Simulation summary

non-crystalline In-Zn oxide of metal composition In:Zn = 1:5, O atom (bonded to 2 In and 2 Zn; to 2 In and 1 Zn without the defect; 3.79 Å from the defect) at an O vacancy with one H 4.0 Å away (charge -1; as H on metal; the missing O was bonded to 4 Zn; the metals nearest to the vacant site are In at 1.9 Å, Zn at 2.0 Å, Zn at 2.0 Å, Zn at 2.0 Å and In at 3.2 Å) / r2SCAN meta-GGA (remark: such values missed their lab check; a learned potential made the glass; it may ionize in a larger cell; metals trap two of the electrons, and in HSE06 such forms are almost never as stable as charge +1; the sign means little, as η is near 1) / ¹⁷O quadrupole coupling constant (C_Q) 2.49 MHz / η_Q 0.92
non-crystalline Ga-Zn oxide of metal composition Ga:Zn = 2:1, O atom (bonded to 2 Ga and 1 Zn; 3.91 Å from the defect) at an O vacancy holding one H (charge -1; as H on metal; the missing O was bonded to 3 Ga; nearest metals Ga at 1.5 Å, Ga at 1.7 Å, Ga at 2.1 Å, Zn at 3.6 Å and Ga at 3.6 Å) / r2SCAN meta-GGA (remark: such values missed their lab check; a learned potential made the glass; metals trap two of the electrons) / ¹⁷O quadrupole coupling constant (C_Q) 5.04 MHz / η_Q 0.25